Calculated properties

At the r²SCAN+rVV10 level, the reaction Mg-O + H2O → Mg-OH + H-O of one molecule with one Mg-O bond in a-MgAl<sub>2</sub>O<sub>4</sub> (at one 2.27 Å bond picked for a low transition state, with the attacked Mg bonded to 5 O, and the leaving O to 2 Al and 2 Mg at angles of 86°, 89° and 127° to the bond, with the molecule beside it, before it reacts) (remark: a learned potential made the glass; other bonds change too) shows a distance of the departing oxygen atom from the attacked magnesium atom of 3.13 Å, a d(Mg–O) between the attacked atom and the O from the molecule of 2.04 Å, a r(O_mol···H_transferred) of 1.06 Å and a distance between the leaving-group oxygen and the transferring hydrogen of 1.49 Å.